Simulation summary

formula, space group, system, functional, remark, result
TiNbGaC, P6_3mc, "substitutional Al on the Ga site, Al doping level: 12.5%", rev-vdW-DF2, -, density of states within about 0.4 eV of the Fermi level 0.342 states/eV per atom
Mg2RuSn, P6_3/mmc, -, r2SCAN, "doubtful: the average over energy may be far from the value at the Fermi level itself, and can even change the other way", density of states within about 0.4 eV of the Fermi level 0.575 states/eV per atom
Ba15YAu4Ga4, I4mm, -, r2SCAN, -, density of states within about 0.4 eV of the Fermi level 0.902 states/eV per atom
Ru5CuAl6, C2/m, "substitutional Pb on the Al site (next to 6 Al, 2 Cu and 6 Ru), 1-in-12 replacement", r2SCAN+SOC, -, density of states within about 0.4 eV of the Fermi level 0.451 states/eV per atom
MoNi7, Amm2, -, PBEsol, -, density of states within about 0.4 eV of the Fermi level 1.446 states/eV per atom
Sc3S4, Cmmm, "substitutional P on the S site (4-fold site), P doping level: 25%", WC, -, density of states within about 0.4 eV of the Fermi level 0.251 states/eV per atom
Fe4Pt3Ni7, P4/mmm, "substitutional Co on the Fe site (site 2 of 2), Co doping level: 25%", PBEsol, -, density of states within about 0.4 eV of the Fermi level 1.205 states/eV per atom; spin polarisation near the Fermi level -46.96 %; net spin moment of the cell 15 μB; largest spin moment on one atom 2.711 μB
HfNb5C4, P-1, -, rev-vdW-DF2, -, density of states within about 0.4 eV of the Fermi level 0.449 states/eV per atom